DFT results

Task: estimate the DFT-r2SCAN result for tetragonal ordered HgS0.5Se0.5 (P-4m2, no. 115) (-0.5% uniaxial strain along [001]).
Answer: theoretical energy gap 0.00 eV

Task: estimate the DFT-PBE result for hexagonal Co3Cu5 (P-6m2, no. 187) (on the lattice of Cu5Al3).
Answer: net spin moment 0.65 μB per atom

Task: estimate the SevenNet-l3i5 (machine-learned potential) result for tetragonal CN2Nb2W (I4mm, no. 107).
Answer: heat of formation -0.51 eV/atom

Q: What does DFT (LDA) give for monoclinic NiPtSi4Ti2 (Pm, no. 6)?
A: The electronic density of states near the Fermi level (within about 0.2 eV) is 0.324 states/eV per atom.

Q: What does DFT-PBE give for cubic AlInO3 (Pm-3m, no. 221)?
A: The electronic density of states near the Fermi level (within about 0.2 eV) is 0.245 states/eV per atom.

Task: estimate the DFT-PBEsol result for B4N3P (Cm) (-1.5% biaxial strain in the (001) plane).
Answer: electron effective mass 0.43 mₑ

Q: What does WC give for orthorhombic AgH8InTl4 (Cmmm, no. 65)?
A: The electronic density of states near the Fermi level (within about 0.4 eV) is 0.191 states/eV per atom.

Q: What does PET-MAD-S 1.6 (machine-learned potential) give for monoclinic Nb3O8W (P2/m, no. 10)?
A: The lowest optical phonon frequency at Γ (imaginary shown as negative) is 80.64 1/cm.

Task: estimate the DFT-PBEsol result for orthorhombic CoMnPt2 (Pmmm, no. 47) (-3.6% uniaxial strain along [100], other dimensions held).
Answer: ⟨dNN⟩ 2.603 Å, shortest Co–neighbor distance in the first coordination shell 2.603 Å and maximum distance from Co to its first-shell neighbors 2.696 Å

Q: What does DFT-PBEsol give for cubic Ba7CaHf8O24 (Pm-3m, no. 221) (remark: doubtful)?
A: The hole conductivity effective mass (directional harmonic mean) is 1.201 mₑ.

Q: What does DFT-PBEsol give for hexagonal BC2Nb (P6_3mc, no. 186)?
A: The lowest optical phonon frequency at Γ (imaginary shown as negative) is -97.86 1/cm.

Q: What does DFT-PBEsol give for monoclinic Ge2Ni3PdSi2 (Pm, no. 6) (+3% uniaxial strain along [001])?
A: The V/N is 13.3 A^3/atom.

Task: estimate the DFT-r2SCAN result for L11 PtAg (R-3m).
Answer: electronic density of states near the Fermi level (within about 0.2 eV) 0.376 states/eV per atom and Fermi velocity averaged over the Fermi surface 8.987 10⁵ m/s

Q: What does DFT-PBE give for trigonal Pb3SeTe2 (P-3m1, no. 164) (at 3 GPa)?
A: The theoretical direct band gap is 0.530 eV.

Q: What does DFT (LDA) give for tetragonal Al5As2P2Sb (I-4m2, no. 119) (remark: doubtful)?
A: The electron effective mass is 0.42 mₑ.

Task: estimate the DFT-PBEsol result for rhombohedral Se8Ta3 (R-3, no. 148) (on the lattice of Ir3Se8).
Answer: ⟨dNN⟩ 2.469 Å and avg. NN distance at the Ta site (6 neighbors) 2.488 Å